Computed values

r2SCAN predicts that a (110)-oriented Ru3B surface (Cmcm) (13.3 Å film) has a density of states within about 0.2 eV of the Fermi level of 0.902 states/eV per atom.
vdW-DF3-opt1 predicts that the (110) surface of BaZn (Pm-3m) (22.6 Å film) has a density of states within about 0.2 eV of the Fermi level of 0.897 states/eV per atom.
rev-vdW-DF2 gives a (100)-oriented Y4AsTe3 surface (I4/mmm) (6.0 Å film) (remark: doubtful) a density of states within about 0.2 eV of the Fermi level of 0.507 states/eV per atom.
r2SCAN+SOC predicts that a (110)-oriented BaInP surface (P4/nmm) (9.6 Å film) has a density of states within about 0.2 eV of the Fermi level of 0.243 states/eV per atom.
HSE06 gives a (10-10)-oriented Hf2NiAsP surface (P63/mmc) (13.0 Å film) a density of states within about 0.2 eV of the Fermi level of 0.240 states/eV per atom.
optB86b-vdW predicts that the (10-10) surface of Hf6GaSb2 (P-62m) (19.4 Å film) has a density of states within about 0.2 eV of the Fermi level of 0.731 states/eV per atom.
HSEsol gives a (110) film of MgNbCo2 (about 11 Å thick) a density of states within about 0.2 eV of the Fermi level of 0.438 states/eV per atom, a spin polarisation near the Fermi level of 4.00 % and a largest spin moment on one atom of 1.641 μB.
r2SCAN gives a (100)-oriented Sr8Ca surface (I4/mmm) (12.4 Å film) (remark: doubtful) a density of states within about 0.2 eV of the Fermi level of 1.406 states/eV per atom.